Calculated properties

Calculations on the reaction Mo(CH2CHCH2)Cp(CO)2* → MoCp(CO)2* + CH2CHCH2* on Mo(321) precovered with 10.8 H per nm² (surface cell area 1.67 nm²) with harmonic transition-state theory on RPBE//rev-vdW-DF2 (remark: an adsorbate's ring lies on the surface, and has nearly left its metal; may be too fast, as any rise to the separated fragments isn't counted; the reactant is unbound in this method, so this means little) yield a log10 of the forward rate constant in s⁻¹ (200 °C) of 13.0, a log10 of the forward rate constant in s⁻¹ (300 °C) of 13.1 and a log10 of the forward rate constant in s⁻¹ (400 °C) of 13.1.
With harmonic transition-state theory on rev-vdW-DF2, we obtain for CH3OH(ads) → CH2OH(ads) + H(ads) on Rh(111) at a F precoverage of 11.9 nm⁻² (surface cell area 1.01 nm²) (remark: this method missed its lab check on clean surfaces' barriers; the barrier may be too high, as the path starts above the reactants' lowest state; only an estimate, as no saddle converged) a log10 of the forward rate constant in s⁻¹ (200 °C) of -2.7, a log10 of the forward rate constant in s⁻¹ (300 °C) of -0.1 and a log10 of the forward rate constant in s⁻¹ (400 °C) of 1.7.
With harmonic transition-state theory on RPBE//rev-vdW-DF2, we obtain for the reaction HCOOH* → CHOH* + O* on Ru(0001) precovered with 1.3 dmpd per nm² (1.59 nm² cell, dmpd: 2,4-dimethylpentadienyl) a log10 of the forward rate constant in s⁻¹ (200 °C) of 3.0, a log10 of the forward rate constant in s⁻¹ (300 °C) of 4.7 and a log10 of the forward rate constant in s⁻¹ (400 °C) of 5.8.
With harmonic transition-state theory on rev-vdW-DF2, we obtain for the decomposition of Ni(CO)4* to Ni(CO)3* + CO* on the (111) face of NiSi terminated by both nickel and silicon and carrying 7.8 Ni adatoms per square nanometer (surface cell area 1.16 nm²) (remark: this method missed its lab check on clean surfaces' barriers; an adsorbed state may be short-lived; it may split as it lands; the saddle is mainly another motion than the bond's breaking; may be too fast, as any rise to the separated fragments isn't counted) a log10 of the forward rate constant in s⁻¹ (200 °C) of 11.8, a log10 of the forward rate constant in s⁻¹ (300 °C) of 11.9 and a log10 of the forward rate constant in s⁻¹ (400 °C) of 12.0.
With harmonic transition-state theory on rev-vdW-DF2, we obtain for the surface reaction SiF4* → SiF3* + F* on CsCl-type RuSi (110), Ru/Si-terminated, carrying 14.4 Si per nm² beforehand (surface cell area 0.97 nm²) (remark: this method missed its lab check on clean surfaces' barriers) a log10 of the forward rate constant in s⁻¹ (200 °C) of 1.6, a log10 of the forward rate constant in s⁻¹ (300 °C) of 3.3, a log10 of the forward rate constant in s⁻¹ (400 °C) of 4.5 and a log10 of the reaction probability per collision from the gas (300 °C) of -9.9.
With harmonic transition-state theory on optB88-vdW//rev-vdW-DF2, we obtain for the reaction Ir(hfac)(CO)2* → Ir(CO)2* + hfac* on Ir(211) precovered with 7.7 CO per nm² (1.82 nm² cell, hfac: hexafluoroacetylacetonate) (remark: the same calculation in rev-vdW-DF2 missed its lab check on clean surfaces' barriers; it may split as it lands; only an estimate, as no saddle converged; may be too fast, as any rise to the separated fragments isn't counted) a log10 of the forward rate constant in s⁻¹ (200 °C) of 9.0, a log10 of the forward rate constant in s⁻¹ (300 °C) of 9.8 and a log10 of the forward rate constant in s⁻¹ (400 °C) of 10.4.
Calculations on the reaction W((CH3)3CN)2(N(CH3)2)2* → W((CH3)3CN)2(CH3NCH2)(N(CH3)2)* + H* on Si-terminated tetragonal WSi2(112) with harmonic transition-state theory on r2SCAN+rVV10//rev-vdW-DF2 (remark: the same calculation in rev-vdW-DF2 missed its lab check on barriers) yield a log10 of the forward rate constant in s⁻¹ (200 °C) of -5.3, a log10 of the forward rate constant in s⁻¹ (300 °C) of -2.0, a log10 of the forward rate constant in s⁻¹ (400 °C) of 0.3 and a log10 of the backward rate constant in s⁻¹ (300 °C, per site at unit coverages) of -4.1.
With harmonic transition-state theory on optB88-vdW//rev-vdW-DF2, we obtain for the surface dissociation step CH2C(CH)O* + * → CHC(CH)O* + H* on Al/Ru-terminated RuAl(110) (remark: the same calculation in rev-vdW-DF2 missed its lab check on barriers) a log10 of the forward rate constant in s⁻¹ (200 °C) of 2.2, a log10 of the forward rate constant in s⁻¹ (300 °C) of 4.1, a log10 of the forward rate constant in s⁻¹ (400 °C) of 5.4 and a log10 of the backward rate constant in s⁻¹ (300 °C, per site at unit coverages) of 6.3.